According to LDA, cubic TiMoMn<sub>4</sub> (F-43m) has a density of states within about 0.4 eV of the Fermi level of 1.461 states/eV per atom. According to HSE06, the (001) surface plane of triclinic Fe<sub>4</sub>PdNi<sub>7</sub> (P-1) (12.3 Å thick film) (remark: doubtful: it includes the strain energy of another functional's geometry) has a surface energy of 1.95 J/m². According to HLE16, a sheet of AlPS4 (C2/m) (1 layer) has a calculated smallest direct gap of 2.698 eV. According to PBEsol, Mn substituting for Cu (site 1 of 3) in Sc2Cu4Ga3Al (P-4m2) (1 in 16) has a substitution energy of 0.58 eV. At the HSE06 level, the (11-20) surface plane of rhombohedral Hf<sub>6</sub>InN (R-3) (8.4 Å thick film) shows a density of states within about 0.2 eV of the Fermi level of 0.554 states/eV per atom. At the HSE06 level, monoclinic Mg<sub>2</sub>Cd<sub>4</sub>Se<sub>3</sub>S<sub>2</sub>Te (Cm) shows a density of 4.596 g/cm³, a mean distance to the nearest neighbour of 2.570 Å, a lattice constant a of 22.24 Å, a lattice constant b of 4.291 Å, a lattice constant c of 7.444 Å and a β of the conventional cell of 109.5 °. At the HISS level, tetragonal La<sub>2</sub>Au<sub>4</sub>Ga<sub>3</sub>Sb (P-4m2) shows a density of states within about 0.4 eV of the Fermi level of 0.378 states/eV per atom. At the r2SCAN level, As<sub>Si</sub> in orthorhombic Ba<sub>3</sub>Ge<sub>2</sub>Si<sub>2</sub> (Immm) (substituted fraction x = 1/10) (remark: doubtful: the cells may differ in a second way, such as a distortion that only some of them made, so their differences needn't come from the stated change) shows a substitution energy of -0.66 eV. According to PBEsol, Co<sub>Cr</sub> (8-fold site) in hexagonal Cr<sub>5</sub>Ge<sub>3</sub>C (P6<sub>3</sub>/mcm) (substituted fraction x = 1/20) has a substitution energy of -0.22 eV. According to HSE06, F<sub>O</sub> (site 2 of 3) in orthorhombic Sr<sub>3</sub>Cu<sub>2</sub>O<sub>5</sub> (Immm) (substituted fraction x = 1/25) has a density of states within about 0.4 eV of the Fermi level of 0.145 states/eV per atom. According to PBEsol, the (001) surface plane of monoclinic strontium mononitride (C2/m) (13.3 Å thick film) has a density of states within about 0.2 eV of the Fermi level of 0.624 states/eV per atom. According to PBEsol, orthorhombic BaRu<sub>2</sub>O<sub>6</sub> (Pbam) has an elastic Debye temperature of 469.1 K. At the HSE06 level, Si<sub>Ge</sub> (site 1 of 3) in triclinic SrGe<sub>2</sub>O<sub>5</sub> (P-1) (substituted fraction x = 1/8) shows a substitution energy of -2.73 eV. At the PBEsol level, rhombohedral RhPt<sub>3</sub>Sb<sub>8</sub> (R-3) shows a shear modulus (Hill average) of 50.43 GPa, a Young's modulus (Hill average) of 133.0 GPa, an elastic constant C11 of 187.3 GPa, an elastic constant C12 of 83.36 GPa, an elastic constant C13 of 97.53 GPa and an elastic constant C33 of 168.7 GPa. At the r2SCAN level, monoclinic Y<sub>2</sub>Pd<sub>5</sub>PtSi (Cm) shows a density of 9.822 g/cm³, a mean distance to the nearest neighbour of 2.493 Å, a lattice constant a of 9.837 Å, a lattice constant b of 5.688 Å, a lattice constant c of 6.506 Å and a β of the conventional cell of 119.9 °. At the HSE06 level, the (110) surface plane of tetragonal ScSbSe (P4/nmm) (13.4 Å thick film) (remark: doubtful) shows a density of states within about 0.2 eV of the Fermi level of 0.402 states/eV per atom. At the sX-LDA level, cubic RuPtP (F-43m) shows a calculated band gap of 0.00 eV. At the r2SCAN level, Cu substituting for Cd (site 3 of 4) in MgCd4Zn3S8 (Cm) (12.5% Cu) (remark: doubtful: the moment doesn't fit the electron count, so bands are partly filled on this k-mesh) shows a net spin moment of the cell of 0.778 μB and a largest spin moment on one atom of 0.323 μB. At the HSE06 level, Sn4PtS3Se7 (Cm) shows a calculated band gap of 1.51 eV. According to PBEsol+D3(BJ), the (100) surface plane of orthorhombic RbO<sub>4</sub>Br (Pnma) (4.7 Å thick film) (remark: doubtful: it includes the strain energy of another functional's geometry) has a surface energy of 0.22 J/m². At the optPBE-vdW level, tetragonal Ta<sub>2</sub>Co<sub>2</sub>AlSb (I-42d) shows a hole mass (harmonic mean over directions) of 0.586 m_e. At the LDA level, an atomically thin sheet of tetragonal FeRhSe<sub>2</sub> (P-4m2) (N = 2 layers) shows a density of states within about 0.2 eV of the Fermi level of 0.441 states/eV per atom. According to r2SCAN+rVV10, neutral Mn<sub>Cu</sub> (next to 8 Al and 6 Cu) in tetragonal MnCu<sub>3</sub>Al<sub>4</sub> (P4/mmm) (32-atom host supercell) has a density of states within about 0.4 eV of the Fermi level of 0.297 states/eV per atom, a spin polarisation near the Fermi level of -24.43 %, a net spin moment of the cell of 13.5 μB and a largest spin moment on one atom of 3.163 μB. According to PET-OMat-S (machine-learned potential), tetragonal Ti<sub>4</sub>NiZn (P4/mmm) has a lowest optical phonon at the zone centre (negative if imaginary) of 118.7 cm⁻¹.